Calculated properties

SevenNet-l3i5 (machine-learned potential) predicts that a two-dimensional (2D) nanosheet of PtTeS (remark: doubtful: the cell and its end members may not have kept one structure) has an alloy formation energy referenced to the corresponding PtTe2 and PtS2 sheets of 27.42 meV atom⁻¹.
r2SCAN predicts that Ga7Te10 (R32) has a calculated maximum gap around the Fermi energy of 1.162 eV and a calculated occupied-unoccupied gap of 1.162 eV.
PET-OMAD-S (machine-learned potential) gives the (110) surface plane of zinc-blende GaAs (No. 216) (4.0-Å-thick slab) a specific surface energy of 0.55 J m⁻². In the lab, the (110) surface of GaAs (F-43m) shows a surface energy of 0.86 J/m² (zinc-blende, (110) face).
r2SCAN predicts that C substituting for N (site 2 of 4) in α-Si3N4 (P31c) (1 in 16) (remark: doubtful: it includes the strain energy of another functional's geometry) has a substitutional energy of 3.50 eV.
r2SCAN predicts that CuCo2Ta (No. 156) has a total magnetic moment per atom of 0.85 μB/atom.
LDA gives a two-dimensional (2D) nanosheet of 3R-GaSe (2 monolayers) a CBM depth below vacuum of 4.39 eV. In experiments on GaSe (phase not stated), the electron affinity is 3.35 eV.
r2SCAN gives AlIn2AsSb2 (No. 22) a V/N of 24.6 Å³/atom.
PBE gives the (110) surface plane of Zn3SO2 (No. 36) (15.5-Å-thick slab) a valence band maximum below the vacuum level of 6.34 eV.
PBEsol predicts that the (11-20) surface plane of AlCo (No. 166) (6.8-Å-thick slab) has a workfunction of 4.22 eV.
PBEsol gives TiNbVN3 (C2) a density of states within about 0.4 eV of the Fermi energy of 0.564 states/eV per atom.
HSE06 gives V_O^× (site 2 of 3) in Ti2LaKO6 (No. 38) (40-atom host supercell) (remark: doubtful: the moment doesn't fit the electron count, so bands are partly filled on this k-mesh) a calculated maximum gap around the Fermi energy of 3.000 eV, a calculated occupied-unoccupied gap of 0.000 eV, a total magnetic moment per cell of 1 Bohr magnetons and a largest single-site spin moment (m_max) of 0.079 Bohr magnetons.
LDA gives MgNa4Te2Cl2 (No. 139) a θ_D from elastic constants of 261.7 K.